gas-phase dissociation SiEt(NMe2)⁺ → SiEt⁺ + NMe2; ωB97M-V//ωB97X-D3(BJ) (remark: not checked against measurements); energy of dissociation at 0 K 3.12 eV
gas-phase elimination of an atomic bromine anion from AlHBr⁻ to leave AlH; ωB97M-V//ωB97X-D3(BJ) (remark: not checked against measurements); energy of dissociation at 0 K 1.31 eV
gas-phase dissociation Si(NEt2)(OMe)3⁺ → Si(NEt2)(OMe)2 + OCH3⁺ (rearranged); ωB97M-V//ωB97X-D3(BJ) (remark: not checked against measurements); energy of dissociation at 0 K 4.94 eV
dissociation of LuOCl⁻ into LuO⁻ and Cl in the gas phase; ωB97M-V//ωB97X-D3(BJ) (remark: not checked against measurements); energy of dissociation at 0 K 4.50 eV
dissociation of NiCl2⁻ into NiCl⁻ and Cl in the gas phase; ωB97M-V//ωB97X-D3(BJ) (remark: not checked against measurements; a ground state's spin is unsure); energy of dissociation at 0 K 5.35 eV
gas-phase dissociation tfac⁺ (rearranged) → CH3C(O)CHCCF3 + O⁺, parent molecule: the neutral radical of the trifluoroacetylacetonato ligand; ωB97M-V//ωB97X-D3(BJ) (remark: not checked against measurements); energy of dissociation at 0 K 10.48 eV
dissociation of CF3Br⁻ into CF2Br⁻ and F in the gas phase; ωB97M-V//ωB97X-D3(BJ) (remark: not checked against measurements); energy of dissociation at 0 K 3.71 eV
gas-phase dissociation Mo(EtCp)2H2⁻ → Mo(EtCp)2H⁻ + H; ωB97M-V//ωB97X-D3(BJ) (remark: not checked against measurements; the ion is at best metastable); energy of dissociation at 0 K 1.65 eV
gas-phase dissociation Ti(NEt2)⁻ → Ti + NEt2⁻; ωB97M-V//ωB97X-D3(BJ) (remark: not checked against measurements; a ground state's spin is unsure); energy of dissociation at 0 K 2.74 eV
bond cleavage in the gas-phase Ag(O2CH) anion yielding neutral Ag and the O2CH anion; ωB97M-V//ωB97X-D3(BJ) (remark: not checked against measurements); energy of dissociation at 0 K 1.01 eV
the gas-phase dissociation AlF⁺ → Al⁺ + F; ωB97M-V//ωB97X-D3(BJ) (remark: not checked against measurements); energy of dissociation at 0 K 2.91 eV
the gas-phase dissociation NH2Cl⁺ → NHCl + H⁺; ωB97M-V//ωB97X-D3(BJ) (remark: not checked against measurements); energy of dissociation at 0 K 7.81 eV